{"formula": "silicon", "sg": "Fd-3m, cubic", "case": "interstitial N at the 90° Shockley partial, Burgers vector 1/6⟨112⟩, line along ⟨110⟩, glide plane (111), core structure: glide set, with the double-period reconstruction, one defect per 15.4 Å of line", "xc": "DFT-r2SCAN", "dNN(N) at the dislocation core, q = 0 [angstrom]": 1.76, "Löwdin Q(N), core site, charge state 0 [e]": -0.92, "Hirshfeld magnetic moment of N at the dislocation core in charge state 0 [μB]": 0.03, "lowest-energy site to core center distance (q = 0) [angstrom]": 1.0, "percentage excess in Voronoi volume, in the pristine core, at its preferred site in charge state 0 [%]": 2.0}
{"formula": "aluminum arsenide", "sg": "F-43m, cubic", "case": "N on As's site at the antiphase boundary on (110), after sliding sideways from the ideal structure, charge 0", "xc": "DFT-r2SCAN", "nearest-neighbor distance of N on the site nearest the fault plane [angstrom]": 1.997, "N nearest-neighbour distance far from the fault plane [angstrom]": 2.022, "relaxation volume far from the fault [Å^3]": -34.0}
{"formula": "SiC", "sg": "P63mc", "case": "N on C's site at the threading edge (a-type) dislocation, 4H polytype, Burgers vector 1/3⟨11-20⟩, line along [0001], glide plane (1-100), lowest core structure found, one defect per 10.1 Å of line", "xc": "DFT-r2SCAN", "dNN(N) at the dislocation core, q = -1 [angstrom]": 1.71, "Löwdin Q(N), core site, charge state -1 [e]": -0.97, "lowest-energy site to core center distance (q = -1) [angstrom]": 2.1, "percentage excess in Voronoi volume, in the pristine core, at its preferred site in charge state -1 [%]": 17.8}